First-principles data

When triclinic Cu2CoTi3(PO4)6 (P1) is calculated with r2SCAN+U, the magnetic moment at the Co site is 2.76 μB.

We ran r²SCAN on NbFe2Ni (P4/mmm) and found that its magnetic moment at the Nb site is -0.67 μB, its magnetic moment at the Fe site is 2.11 μB and its magnetic moment at the Ni site is -0.19 μB.

When Mn3CoIr12 (P4/mmm) is calculated with r²SCAN, the magnetic moment at the Co site is 1.99 μB.

When monoclinic Cs5AmO6 (C2/m) is calculated with r²SCAN, the magnetic moment at the Am site is 2.48 μB.

We ran r2SCAN+U on cubic Sr8MnFe7O24 (Pm-3m) and found that its magnetic moment at the Mn site is 2.86 μB.

When MnNp2I8 (C2/m) is calculated with r2SCAN+U+rVV10, the magnetic moment at the Mn site is 4.62 μB and the magnetic moment at the Np site is 3.85 μB.

When monoclinic Eu2MgNbO6 (P21/c) is calculated with r²SCAN, the magnetic moment at the Eu site is 6.33 μB.

We ran r²SCAN on Na3Cd2PdO6 (C2/m) and found that its magnetic moment at the Cd site is 0.03 μB and its magnetic moment at the Pd site is 0.15 μB.